1. amorphous SiO2 with 4.1 OH per nm², reaction O-H* + Ru(PhEt)(Et-chd) → O-Ru(PhEt)(Et-chd·H)* (Ru(PhEt)(Et-chd) = (1-ethyl-1,4-cyclohexadiene)(ethylbenzene)ruthenium) at a full inhibitor layer of butylphosphonic acid (bound by BuPO3H2 + OH* → PC4H10O3* + H2O; 3.4 per nm²), 1.45 nm² cell, gas at 10 Pa: transition-state theory on optB88-vdW//r²SCAN+rVV10 (remark: not checked against measurements; a structure isn't fully relaxed; from a constrained structure, not a true saddle; one patch of a glass that a learned potential made; the slab has a lower form; with estimated vibrations) log10 of the forward rate constant from the adsorbed state (s⁻¹) at 250 °C -48.1
2. OH-covered Cu2O(100) (5.6 bridging OH per nm²), a model for native Cu oxide, reaction WF6 → WF5* + F* (with one of the surface's OH pulled off it and onto the W in the product's settled form, so that the unit has no bond to the surface), 1.43 nm² supercell, gas pressure 10 Pa: transition-state theory on HSE06-D3(BJ)//r²SCAN+rVV10 (remark: r2SCAN+rVV10 missed its lab check on sticking probabilities; a lower path may exist; with estimated vibrations) log10 of the forward rate constant from the adsorbed state (s⁻¹) at 250 °C 2.6
3. bare Ru(0001), reaction [C6H15O3Si]* + MoO2Cl2 → Cl* + [C6H15O3Si]MoO2Cl* at a full inhibitor layer of trimethoxy(propyl)silane (bound by Si(nPr)(OMe)3 → SiC6H15O3* + ½ H2; 1.9 per nm²), 1.57 nm² cell, gas at 10 Pa: transition-state theory on rev-vdW-DF2//r²SCAN+rVV10 (remark: not checked against measurements; from a constrained structure, not a true saddle; the adsorbed precursor is ionized, so this holds only at about one per cell; the top may be a constrained point on the way into the layer; with estimated vibrations) log10 of the forward rate constant from the adsorbed state (s⁻¹) at 400 °C 5.8
4. a-TiO2 with a surface OH coverage of 4.1 per nm², reaction HfCl4 → HfCl3* + Cl*, 1.46 nm² supercell, gas pressure 10 Pa: transition-state theory on HSE06-D3(BJ)//r²SCAN+rVV10 (remark: r2SCAN+rVV10 missed its lab check on sticking probabilities; one patch of a glass that a learned potential made) log10 of the forward rate constant from the adsorbed state (s⁻¹) at 250 °C 4.7
5. bare W(110), reaction Hf(OtBu)4 → Hf(OtBu)3* + OtBu* (Hf(OtBu)4 = tetrakis(tert-butoxo)hafnium) at a full inhibitor layer of acetic acid (bound by AcOH → C2H3O2* + ½ H2; 7.4 per nm²), less one molecule per cell,, 1.48 nm² cell, gas at 10 Pa: transition-state theory on rev-vdW-DF2//r²SCAN+rVV10 (remark: not checked against measurements; from a constrained structure, not a true saddle; the inhibitors move aside, over an unknown barrier; with estimated vibrations) log10 of the forward rate constant from the adsorbed state (s⁻¹) at 250 °C -45.9
6. a-Si3N4 with 4.3 NH2/nm² and 4.3 NH/nm², reaction Ru(tmm)(CO)3 → Ru(tmm)(CO)2* + CO (Ru(tmm)(CO)3 = tricarbonyl(trimethylenemethane)ruthenium) at a full inhibitor layer of 1,2,4-triazole (bound by triazole + NH2* → C2H2N3* + NH3; 3.4 per nm²), less one molecule per cell,, 1.16 nm² supercell, gas pressure 10 Pa: transition-state theory on ωB97M-V//r²SCAN+rVV10 (remark: not checked against measurements; its edge-sharing tetrahedra may be unusually reactive; one patch of a glass that a learned potential made; the slab has a lower form; with estimated vibrations) log10 of the forward rate constant from the adsorbed state (s⁻¹) at 250 °C -3.4
7. clean molybdenum (110) surface, reaction [C6H17N2Si]* + MoCp2H2 → H* + [C6H17N2Si]MoH(C5H5)2* (MoCp2H2 = bis(cyclopentadienyl)dihydridomolybdenum) at a full inhibitor layer of bis(dimethylamino)dimethylsilane (bound by SiMe2(NMe2)2 → SiC6H17N2* + ½ H2; 2.0 per nm²), 1.54 nm² supercell, gas pressure 10 Pa: transition-state theory on optB88-vdW//r²SCAN+rVV10 (remark: not checked against measurements; a structure isn't fully relaxed; from a constrained structure, not a true saddle; other bonds change too; with estimated vibrations) log10 of the forward rate constant from the adsorbed state (s⁻¹) at 250 °C -15.8
8. a-HfO2 with a surface OH coverage of 6.7 per nm², reaction HexSH → C6H13S* + H* (by S-H scission; HexSH = hexanethiol), 1.19 nm² supercell, gas pressure 10 Pa: transition-state theory on optB88-vdW//r²SCAN+rVV10 (remark: r2SCAN+rVV10 missed its lab check on sticking probabilities; one patch of a glass that a learned potential made; other bonds change too; with estimated vibrations) log10 of the forward rate constant from the adsorbed state (s⁻¹) at 250 °C 8.6
9. clean cobalt (0001) surface, reaction [C2H3O2]* + Hf(NMe2)4 → NMe2* + [C2H3O2]Hf(NMe2)3* (Hf(NMe2)4 = tetrakis(dimethylamido)hafnium) at a full inhibitor layer of acetic acid (bound by AcOH → C2H3O2* + ½ H2; 6.8 per nm²), less one molecule per cell,, 1.47 nm² supercell, gas pressure 10 Pa: transition-state theory on rev-vdW-DF2//r²SCAN+rVV10 (remark: not checked against measurements; an upper limit; from a constrained structure, not a true saddle; the true top may be higher; with estimated vibrations) log10 of the forward rate constant from the adsorbed state (s⁻¹) at 250 °C -11.5
10. clean copper (111) surface, reaction phenol → C6H5O* + H* (by C-H scission), 0.88 nm² supercell, gas pressure 10 Pa: transition-state theory on optB88-vdW//r²SCAN+rVV10 (remark: r2SCAN+rVV10 missed its lab check on sticking probabilities; with estimated vibrations) log10 of the forward rate constant from the adsorbed state (s⁻¹) at 250 °C -1.3
11. monoclinic ZrO2(-111), hydroxylated (4.5 bridging OH per nm²), reaction O-H* + Ru(PhEt)(Et-chd) → O-Ru(Et-chd)(PhEt·H)* (Ru(PhEt)(Et-chd) = (1-ethyl-1,4-cyclohexadiene)(ethylbenzene)ruthenium), 1.33 nm² supercell, gas pressure 10 Pa: transition-state theory on optB88-vdW//r²SCAN+rVV10 (remark: r2SCAN+rVV10 missed its lab check on sticking probabilities; a higher saddle may lie on the way; a lower path may exist; with estimated vibrations) log10 of the forward rate constant from the adsorbed state (s⁻¹) at 250 °C -7.5
12. a-Al2O3 with a surface OH coverage of 7.2 per nm², reaction O-H* + Mo(NtBu)2(NMe2)2 → O-Mo(NtBu)2(NMe2)* + HNMe2 (Mo(NtBu)2(NMe2)2 = bis(tert-butylimido)bis(dimethylamido)molybdenum) at a full inhibitor layer of ethanol (bound by EtOH + OH* → C2H5O* + H2O; 5.4 per nm²), less one molecule per cell,, 1.11 nm² supercell, gas pressure 10 Pa: transition-state theory on HSE06-D3(BJ)//r²SCAN+rVV10 (remark: not checked against measurements; crowded by its periodic images; from a constrained structure, not a true saddle; one patch of a glass that a learned potential made; the slab has a lower form; the top may be a constrained point on the way into the layer; with estimated vibrations) log10 of the forward rate constant from the adsorbed state (s⁻¹) at 250 °C -15.1
13. amorphous Ta2O5 with 4.7 OH per nm², reaction O-H* + Ru(tmm)(CO)3 → O-Ru(CO)3(tmm·H)* (Ru(tmm)(CO)3 = tricarbonyl(trimethylenemethane)ruthenium) at a full inhibitor layer of bis(dimethylamino)dimethylsilane (bound by SiMe2(NMe2)2 + H* → SiC4H12N* + C2H7N; 3.1 per nm²), 1.27 nm² cell, gas at 10 Pa: transition-state theory on rev-vdW-DF2//r²SCAN+rVV10 (remark: not checked against measurements; an upper limit; from a constrained structure, not a true saddle; one patch of a glass that a learned potential made; the slab has a lower form; the true top may be higher; with estimated vibrations) log10 of the forward rate constant from the adsorbed state (s⁻¹) at 250 °C -12.5
14. bare TiN(100), reaction MoCp2H2 → MoH2(C5H5)* + C5H5* (MoCp2H2 = bis(cyclopentadienyl)dihydridomolybdenum) at a full inhibitor layer of acetic acid (bound by AcOH → C2H3O2* + ½ H2; 5.6 per nm²), 1.78 nm² cell, gas at 10 Pa: transition-state theory on rev-vdW-DF2//r²SCAN+rVV10 (remark: not checked against measurements; from a constrained structure, not a true saddle; with estimated vibrations) log10 of the forward rate constant from the adsorbed state (s⁻¹) at 250 °C -34.6